Simulation summary

| compound | space group | theory | remark | calculated difference between the minimum direct gap and the fundamental gap with the TASK functional [eV] |
|---|---|---|---|---|
| Rb2CeO3 | C2/m, No. 12 | TASK | - | 0.00 |
| cubic GaAs | - | TASK | - | 0.00 |
| Li3HoP2 | P-3m1, No. 164 | TASK | 4f levels left out | 1.06 |
| CaP | P-62m, No. 189 | TASK | - | 0.98 |
| InAlN2 | Pna21 | TASK | - | 0.00 |
| Ag3AsSe4 | Pmn21 | TASK | - | 0.03 |
| chalcopyrite CuBSe2 | I-42d | TASK | - | 0.00 |
| chalcopyrite AgAlS2 | - | TASK | - | 0.00 |